DFT results

We ran hybrid DFT (HSE06) on an O vacancy near the interface of monoclinic HfO2(001) on amorphous SiO2 (0.6 Å into the amorphous SiO2 from interface 1, at a site bonded to 1 Hf + 1 Si) (remark: one site in one model; one charge is only metastable; this method missed its lab check) and found that its trap energy above the monoclinic HfO$_{2}$ valence band, -1/-2 transition is 5.95 eV, its (-1/-2) CTL below the CBM of m-HfO$_{2}$ is -0.26 eV, its E(-1/-2) − E$_{V}$, with E$_{V}$ of amorphous SiO$_{2}$ is 6.49 eV and its E$_{CBM}$(a-SiO$_{2}$) − ε(-1/-2) is 0.98 eV.

We ran PBEsol on r²SCAN+rVV10 geometries on Nb in place of Ti at the 180° domain wall on (100) in tetragonal PbTiO3 (with a and b clamped to SrTiO3, charge +1, defect at (0.5, 0.5, 0.5) of the non-polar parent's cell, one defect per 65 Å² of wall, wall moving held flat) (remark: not checked against measurements; uncorrected for its images' field, which can attract the wall) and found that its activation energy for the domain wall to step through the defect (easier direction) is 0.301 eV, its activation energy for the domain wall to step through the defect (harder direction) is 0.301 eV, its largest overall uphill energy for the domain wall to get past the defect, easier of the two directions is 0.344 eV and its largest overall uphill energy for the domain wall to get past the defect, harder of the two directions is 0.344 eV.

We ran DFT (r2SCAN) on O at the Σ5 twist boundary on the (001) plane of bcc Mo (interstitial, 1.01 solute atoms/nm²) and found that its minimum O–Mo separation is 2.17 Å, its net atomic charge of the O solute from Bader analysis is -1.26 e and its grain boundary expansion relative to the clean boundary, measured along the boundary normal is 0.04 Å.

When an O atom (bonded to 1 Ga and 2 Zn; 3.32 Å from the defect) at an O vacancy (charge 0; the missing O was bonded to 2 In and 1 Ga; nearest metals Ga at 1.5 Å, In at 1.8 Å, In at 2.4 Å, Zn at 3.2 Å and Zn at 3.2 Å) in amorphous InGaZnO4 (cooled at 3 K/ps) is calculated with DFT (r2SCAN) (remark: such values missed their lab check; a learned potential made the glass), the C_Q (e²qQ/h) of ¹⁷O is 3.67 MHz and the EFG asymmetry parameter η is 0.17.

We ran B2GP-PLYP-D3(BJ)//ωB97X-D3(BJ) on the gas-phase dissociative electron attachment e⁻ + Mo(NtBu)(OH) → Mo(OH) + NtBu⁻ (remark: not checked against measurements) and found that its 0 K thermochemical threshold energy is 4.96 eV.

We ran rev-vdW-DF2//r²SCAN+rVV10 on MoO$_{2}$Cl$_{2}$ on anatase TiO$_{2}$(101) fluorinated to 5.2 nm⁻² terminal F plus 5.2 nm⁻² bridging F (coverage 0.86 per nm², reacted: MoO2FCl2 (with F from the surface, on F and Ti)) (remark: not checked against measurements; other products may be lower) and found that its reactive adsorption energy from the gas (negative if exothermic) is -0.26 eV.

When the etch reaction ZrF4(s) + 3 H2(g) → ZrH3F(g) + 3 HF(g) of ZrF$_{4}$ bulk (C2/c) is calculated with ωB97M-V//r²SCAN+rVV10 (remark: only r2SCAN+rVV10 has a lab check's verdict), the overall energy of reaction per atom etched is 9.34 eV.

When the aqueous cleavage of the Si-O bond of Si(OH)3-OSi(OH)3 (a cluster model of SiO2) by water (helped by acetic acid) (3 added explicit waters, c(etchant) = 1 mol/L, along the associative path) is calculated with r²SCAN-D4/SMD//B3LYP-D4 (remark: this method missed its lab check), the free energy of the pre-reaction complex with respect to the isolated reactants at 25 °C is -5.3 kJ mol⁻¹, the ΔG‡(TS1) relative to separated reactants (Si–O formation + 2 H transfers, 25 °C) is 58.2 kJ mol⁻¹, the free energy of intermediate 1 (adduct) at 25 °C with respect to the separated reactants is 55.5 kJ mol⁻¹, the relative Gibbs energy of TS2 (2 H transfers, 25 °C, separated reactants = 0) is 67.3 kJ mol⁻¹, the second-intermediate free energy referenced to the free reactants (adduct, 25 °C) is 62.6 kJ mol⁻¹ and the Gibbs free energy of the product complex relative to the separated reactants at 25 °C is 15.2 kJ mol⁻¹.